First-principles data

Calculations on the aqueous cleavage of the Si-O bond of SiF3-OB(OH)2 (a cluster model of borosilicate glass) by water (3 further explicit waters, in pure water, associative path) with ωB97M-V/C-PCM//B3LYP-D4 (remark: this method missed its lab check; the change with temperature is unreliable) yield a log10 of the Eyring rate constant per bond (s⁻¹) in pure water at 80 °C of 6.6 and a log10 of the Eyring rate constant per bond (s⁻¹) in pure water at 160 °C of 6.4.

With r2SCAN-D4/SMD//B3LYP-D4, we obtain for the aqueous cleavage of the Si-N bond of Si(NH2)2(OH)-NH2 (a cluster model of silicon nitride) by HF with H3O⁺ (3 further explicit waters, etchant at 1 mol/L, its parts already together, associative path) (remark: this method missed its lab check; the change with temperature is unreliable; another path, with a much lower barrier, may be taken instead; ωB97M-V's Si-N barriers are far below those from measured etch rates) a log10(k_Eyring/s⁻¹) per bond at 80 °C with 1 mol/L pre-associated etchant of 5.6.

Calculations on aqueous acid attack by H3O⁺ on cluster-modeled low-k organosilicate (Si(OSiH3)(CH3)2-OSiH3) with hydrolytic Si-O bond rupture (3 extra explicit H2O, [etchant] = 1 M, associative pathway) with PBE0-D3(BJ)/SMD//B3LYP-D4 (remark: this method missed its lab check; the change with temperature is unreliable; probably too high, as the hydronium must stay beside the bond) yield a lg(k/s⁻¹) per bond from Eyring theory at 80 °C and c(etchant) = 1 mol/L of -2.0 and a lg(k/s⁻¹) per bond from Eyring theory at 160 °C and c(etchant) = 1 mol/L of -0.9.

With ωB97M-V/C-PCM//B3LYP-D4, we obtain for the aqueous cleavage of the Si-O bond of Si(OH)-O at a corner of the prism Si6O9, on the edge between its two triangles, whose other corners bear H (a cluster model of SiO2) by F⁻ (3 extra explicit H2O, [etchant] = 1 M, associative pathway) (remark: this method missed its lab check; the change with temperature is unreliable) a lg(k/s⁻¹) per bond from Eyring theory at 80 °C and c(etchant) = 1 mol/L of 3.3.